Simulation summary

| crystal | system | functional | remark | result |
|---|---|---|---|---|
| dissociation of adsorbed C₂H₂ into 2 adsorbed CH on the Si-terminated Mo₃Si(110) surface precovered with 17.7 Si per nm² | 1.35 nm² cell | r²SCAN+rVV10//rev-vdW-DF2 | the same calculation in rev-vdW-DF2 missed its lab check on clean surfaces' barriers; the surface itself rearranges; an adsorbed state may be short-lived; the search may have missed a lower arrangement of the layer; the barrier may be too low, as DFT didn't follow the whole path | reverse activation energy relative to the separately adsorbed products 1.84 eV |
| the reaction Si2H6* → SiH3SiH2* + H* on Si-terminated tetragonal WSi2(112) precovered with 4.8 CH3 per nm² | 1.24 nm² cell | rev-vdW-DF2 | this method missed its lab check on clean surfaces' barriers; the layer rearranges into a higher form than its reference, and a lower one may exist | reverse activation energy relative to the separately adsorbed products 0.61 eV |
| the reaction SiH2Cl2* → SiH2Cl* + Cl* on Ru/Si-terminated CsCl-type RuSi(110) precovered with 7.2 Cl per nm² | 0.97 nm² cell | RPBE//rev-vdW-DF2 | the saddle has no imaginary mode on a rigid slab; the surface itself rearranges; the layer rearranges into a higher form than its reference, and a lower one may exist; the saddle is mainly another motion than the bond's breaking | reverse activation energy relative to the separately adsorbed products 0.76 eV; energy of the activated complex relative to the reactant in the gas phase 1.83 eV; ΔΔE_TS (covered − clean, each vs. gas phase) 1.61 eV |
| cleavage of Si₃H₈* into SiH₃SiHSiH₃* and H* on the (100) face of Co/Si-terminated CoSi predosed with 1.3 iPr-amd per square nanometre | 1.56 nm² cell, iPr-amd: N,N'-diisopropylacetamidinate | optB88-vdW//rev-vdW-DF2 | the same calculation in rev-vdW-DF2 missed its lab check on clean surfaces' barriers | reverse activation energy relative to the separately adsorbed products 0.06 eV; energy of the activated complex relative to the reactant in the gas phase -2.68 eV |